Calculated properties

compound & symmetry & theory & calculated band gap in the Hubbard-I approximation (zero or set by a 4f level) [eV] \\
\hline
ytterbium dibromide & Pbcn, No. 60 & PBEsol with Hubbard-I f levels & 2.5 \\